| Compound | Symmetry | System | Functional | Remark | Isotropic hyperfine coupling constant of ¹⁷⁷Hf [MHz] | ¹⁷⁷Hf anisotropic hyperfine parameter b (A∥ = a + 2b) [MHz] |
|---|---|---|---|---|---|---|
| monoclinic hafnium dioxide | P2<sub>1</sub>/c, No. 14 | C<sub>O</sub>–V<sub>O</sub> center, charge -1, spin 1/2, on the O site with 4 Hf at a mean 2.20 Å and the O site with 3 Hf at a mean 2.08 Å, about C1 symmetry, nucleus: Hf with 5 O at 2.09 to 2.20 Å and 1 C at 2.11 Å, 4.1 Å from the atom with the most spin | DD-PBE0 on HSE06 geometries | hardly checked against measurements for such a metal; the orbital term is left out, and may be large; the isotropic part lacks core polarization | 20.7 | 4.38 |